At the HISS level, yttrium-site bismuth (Bi_Y) in C-type yttrium sesquioxide (on Y bonded to 6 O at 2.28 Å on average, magnetization 1 μB per cell at charge -3 and 0 μB per cell at charge -4) (remark: one charge is never the lowest (negative U); it has rearranged away from the named sites; the same atoms are lower as another defect; such values missed their lab check) shows a vertical optical transition energy for electron ionization at q = -4 of 1.64 eV. At the DFT-HSE06 level, the fluorine–barium complex (F_O–Ba_Hf) in baddeleyite-type hafnium(IV) oxide (on O bonded to 3 Hf at 2.08 Å on average, magnetization 0 μB per cell at charge +1 and 1 μB per cell at charge 0) (remark: one charge is never the lowest (negative U); the host also self-traps holes; such energies were too low in their lab check) shows an E_abs for hole photoemission to the valence band from q = +1 (vertical) of 5.48 eV. According to DD-r2SCAN, an aluminum interstitial (Al_i) in aluminium nitride (AlN) (spin magnetic moments of 0 and 1 μB in charge states +3 and +2, respectively, metastable in charge state +2) (remark: one charge is never the lowest (negative U); such values missed their lab check) has a vertical optical transition energy for electron ionization at q = +2 of 4.21 eV and a classical (Franck-Condon) emission energy for radiative hole capture at charge +2 of 2.44 eV. At the DD-r2SCAN level, interstitial N next to interstitial O in diamond cubic Si (Fd-3m) (net spin 0 μB at charge +1 and 1 μB at charge 0) (remark: one charge is never the lowest (negative U); such values missed their lab check) shows a vertical optical transition energy for electron ionization at q = 0 of 0.92 eV and a classical (Franck-Condon) emission energy for radiative hole capture at charge 0 of 0.23 eV. According to DFT-HSE06, germanium-site magnesium (Mg_Ge) in quartz-type germanium(IV) oxide (spin magnetic moments of 0 and 1 μB in charge states 0 and -1, respectively, metastable in charge state -1) (remark: it has rearranged away from the named sites; such energies were too low in their lab check) has a vertical optical transition energy for electron ionization at q = -1 of 2.67 eV and a classical (Franck-Condon) emission energy for radiative hole capture at charge -1 of 2.91 eV. According to DFT-HSE06, gallium-site gold (Au_Ga) in beta-gallium sesquioxide (No. 12) (on Ga bonded to 6 O at 2.00 Å on average, magnetization 0 μB per cell at charge 0 and 1 μB per cell at charge -1) (remark: such energies were too low in their lab check) has a vertical optical transition energy for electron ionization at q = -1 of 2.32 eV. According to HISS, the hydrogen–tungsten complex (H_i–W_Hf) in hafnium zirconate (HfZrO4) (No. 7) (spin magnetic moments of 2 and 1 μB in charge states -1 and -2, respectively, metastable in charge state -2) (remark: such values missed their lab check) has a vertical optical transition energy for electron ionization at q = -2 of 2.29 eV. At the DFT-r2SCAN level, N on O's site in monoclinic ZrO2 (P21/c) (on the O site with 3 Zr neighbours at a mean 2.09 Å, net spin 0 μB at charge +5 and 1 μB at charge +4) (remark: it has rearranged away from the named sites; a lower electronic state was found; the host also self-traps holes; such energies were too low in their lab check) shows an E_abs for hole photoemission to the valence band from q = +5 (vertical) of 1.38 eV.